Calculated properties

r2SCAN with a full core hole run on non-crystalline InGaZnO4 formed by cooling at 270 kelvin per picosecond, O atom (of those within 4 Å) whose 1s level changes most at an O vacancy (charge 0) (remark: such values missed their lab check; a learned potential made the glass; some sites aren't minima in HSE06; some sites include a lasting rearrangement of the glass) finished: centre of gravity of the oxygen K-edge X-ray absorption from 528 to 548 eV, with 1 eV broadening and the energy scale set by the measured ZnO peak, largest of 16 site values = 538.85 eV, 1-standard-deviation spread in the center of gravity of the O K-edge absorption spectrum over 16 sites = 0.20 eV, mean change in the oxygen K-edge X-ray absorption onset energy of the same atom on introducing the defect (16 sites) = -0.39 eV, minimum signed shift among 16 sites of the O K-edge NEXAFS onset from that of the same atom in the defect-free cell = -0.98 eV, ΔE_onset (O K-edge XAS, same atom with defect minus without, max over 16 sites) = 0.00 eV, 1σ(ΔE_onset) for O K-edge absorption over 16 sites = 0.27 eV
r2SCAN with a full core hole run on amorphous In-Ga-Zn oxide (In:Ga:Zn = 1:1:2), random O atom, defect-free (remark: such values missed their lab check; a learned potential made the glass) finished: spectral centroid E_c of the O K-edge absorption over 528–548 eV at 1 eV broadening, calibrated using the measured ZnO peak and averaged over the 3 sites with 2 Ga + 1 Zn coordination = 538.76 eV, spectral centroid E_c of the O K-edge absorption over 528–548 eV at 1 eV broadening, calibrated using the measured ZnO peak and averaged over the 4 sites with 1 Ga + 2 Zn coordination = 538.51 eV, intensity-weighted mean energy of O K-edge absorption in the 528–548 eV range, averaged over the 6 sites where the absorber bonds to 1 In, 1 Ga and 1 Zn, with spectra broadened by 1 eV and calibrated to the measured peak of ZnO = 538.51 eV, spectral centroid E_c of the O K-edge absorption over 528–548 eV at 1 eV broadening, calibrated using the measured ZnO peak and averaged over the 5 sites with 1 In + 3 Zn coordination = 538.62 eV